{"compound": "monoclinic HfWTe₂S₂", "space_group": "Cm, no. 8", "method": "rev-vdW-DF2", "remark": "doubtful: it includes the strain energy of another functional's geometry", "energy of mixing from WHfTe4 and WHfS4 in the Cm structure [meV/atom]": -16.66}
{"compound": "WHfTeS3", "space_group": "Cm", "method": "DFT-HSE06", "remark": "doubtful: it includes the strain energy of another functional's geometry", "energy of mixing from WHfTe4 and WHfS4 in the Cm structure [meV/atom]": 8.450}
{"compound": "monoclinic HfWTe₃S", "space_group": "Cm, no. 8", "method": "rev-vdW-DF2", "remark": "doubtful: it includes the strain energy of another functional's geometry", "energy of mixing from WHfTe4 and WHfS4 in the Cm structure [meV/atom]": 20.32}